Calculated properties

Q: What does HSE06 with spin–orbit coupling give for holes in fluorite CdF2 in Fm-3m?
A: The Seebeck coefficient at 300 K and a carrier concentration of 1e+18 cm⁻³ is 797 μV/K, the Seebeck coefficient at 300 K and a carrier concentration of 1e+19 cm⁻³ is 598 μV/K, the Seebeck coefficient at 300 K and a carrier concentration of 1e+20 cm⁻³ is 401 μV/K and the Seebeck coefficient at 300 K and a carrier concentration of 1e+21 cm⁻³ is 210 μV/K.

Q: What does r2SCAN with spin–orbit coupling give for p-type conduction in NiGeS<sub>3</sub> in C2/m (remark: The undoped crystal's own electrons and holes change the coefficient by 10 μV/K or more up to 10¹⁹ per cm³ at 900 K, and the second set's often at heavier doping and lower temperature too. Those values, of which some even have their sign reversed, hang on the gap, and on giving electrons and holes the same relaxation time. r2SCAN usually makes a gap too narrow)?
A: The Seebeck coefficient at 300 K and a carrier concentration of 1e+18 cm⁻³ is 650 μV/K, the Seebeck coefficient at 300 K and a carrier concentration of 1e+19 cm⁻³ is 453 μV/K, the Seebeck coefficient at 300 K and a carrier concentration of 1e+20 cm⁻³ is 263 μV/K and the Seebeck coefficient at 300 K and a carrier concentration of 1e+21 cm⁻³ is 118 μV/K.

Task: estimate the r2SCAN result for SrNi<sub>3</sub>Ge<sub>2</sub> in P6<sub>3</sub>/mmc.
Answer: phonon energy ħω below which 50% of the resistivity ρ(77 K) arises 11 meV

Task: estimate the r2SCAN+U result for AlCrSnO6 in P42nm (at 600 K).
Answer: Λ<sub>median</sub> of heat-carrying phonons 13 nm, median group velocity of heat-carrying phonons 4.0 km s⁻¹ and median relaxation time τ of the heat carriers 3.1 ps

Task: estimate the r2SCAN result for Ca3TeO6 in R-3 (at 600 K).
Answer: lattice thermal conductivity 4.4 W/m-K, lattice thermal conductivity without isotope scattering 4.4 W/m-K, lattice thermal conductivity at a grain size of 100 nm 3.3 W/m-K, lattice heat diffusivity 1.6 mm²/s, C<sub>V</sub> 2.74 MJ/(m³ K) and specific-heat-weighted anharmonic phonon linewidth in percent of frequency 3.1

Q: What does r2SCAN give for Li<sub>10</sub>B<sub>14</sub>O<sub>25</sub>Cl<sub>2</sub> in F23?
A: The wavenumber of the most intense infrared band is 941 cm-1, the intensity of the strongest infrared line is 17636 km/mol, the ΣI_IR is 41737 km/mol and the wavenumber of the highest-lying longitudinal polar phonon is 1425 cm-1.

Task: estimate the r2SCAN with spin–orbit coupling result for p-type conduction in gamma-cadmium(II) hydroxide.
Answer: Seebeck coefficient at 900 K and a carrier concentration of 1e+18 cm⁻³ 888 μV/K, Seebeck coefficient at 900 K and a carrier concentration of 1e+19 cm⁻³ 689 μV/K, Seebeck coefficient at 900 K and a carrier concentration of 1e+20 cm⁻³ 491 μV/K and Seebeck coefficient at 900 K and a carrier concentration of 1e+21 cm⁻³ 293 μV/K

Task: estimate the r2SCAN result for antifluorite lithium selenide.
Answer: low-frequency dielectric constant 7.6

Task: estimate the HSE06 with spin–orbit coupling result for p-type conduction in IrTaO<sub>4</sub> in I4<sub>1</sub>md.
Answer: Seebeck coefficient at 900 K and a carrier concentration of 1e+18 cm⁻³ 763 μV/K, Seebeck coefficient at 900 K and a carrier concentration of 1e+19 cm⁻³ 565 μV/K, Seebeck coefficient at 900 K and a carrier concentration of 1e+20 cm⁻³ 367 μV/K and Seebeck coefficient at 900 K and a carrier concentration of 1e+21 cm⁻³ 179 μV/K

Q: What does r2SCAN give for CaFe2O4-type magnesium aluminum oxide?
A: The heat capacity per unit mass at 300 K is 0.847 J/(g K).

Task: estimate the HSE06 with spin–orbit coupling result for p-type conduction in Be<sub>2</sub>GeSiAs<sub>4</sub> in I-4.
Answer: maximum PF/τ at 300 K 7.7 ×10¹⁰ W/(m K² s), maximum PF/τ at 600 K 29 ×10¹⁰ W/(m K² s) and maximum PF/τ at 900 K 58 ×10¹⁰ W/(m K² s)

Q: What does r2SCAN give for Nb<sub>5</sub>Ge<sub>3</sub> in I4/mcm?
A: The dimensionless electron–phonon coupling (EPC) strength λ is 0.43, the share of the total EPC constant due to the three lowest-frequency phonon branches is 7 %, the superconducting T<sub>c</sub> is 0.59 K, the superconducting Tc from anisotropic theory is 0.60 K, the critical temperature T<sub>c</sub> estimated with McMillan's equation is 0.66 K and the T<sub>c</sub>^AD is 0.67 K.
Experimentally, Nb5Ge3 (I4/mcm) has a superconducting temperature of 1.02 K.

Task: estimate the r2SCAN+rVV10 result for Bi<sub>4</sub>Se<sub>3</sub>S<sub>3</sub> in Pmc2<sub>1</sub> (at 300 K).
Answer: phonon frequency below which 50% of the heat is carried 25 cm-1 and phonon frequency below which 90% of the heat is carried 85 cm-1

Task: estimate the r2SCAN+U result for CrHfNbO6 in P42nm (remark: without LO-TO splitting).
Answer: top zone-centre optical mode 818 cm-1

Task: estimate the HSE06 result for Ba<sub>5</sub>(BO<sub>3</sub>)<sub>3</sub>Br in C222<sub>1</sub>.
Answer: ε<sub>inf</sub> 3.05, index of refraction 1.75, birefringence 0.017, normal-incidence reflectance below the band gap 0.074 and electronic polarisability 30.6 Å³ per formula unit

Q: What does HSE06 with spin–orbit coupling give for NbSiSb in P4/nmm?
A: The undoped Seebeck coefficient at 300 K in the density-of-states scattering model is -12 μV/K, the undoped Seebeck coefficient at 600 K in the density-of-states scattering model is -17 μV/K and the undoped Seebeck coefficient at 900 K in the density-of-states scattering model is -17 μV/K.